## tetragonal Ca3BiClBr2 in P4/mmm
SevenNet-0+D3(BJ) (machine-learned potential) results
volume: 32 Å³ per atom